Compound & Space group & Method & Shortest interatomic contact [Å] \\
\hline
CuIrS2 & C2/m & HSE06 & 2.195 \\
monoclinic Ca3Co4Ga2 & C2/m & PBEsol & 2.326 \\
RbK4F5 & C2/m & HSE06 & 2.652 \\
Ta3Nb2W5 & P2/m & r2SCAN & 2.779 \\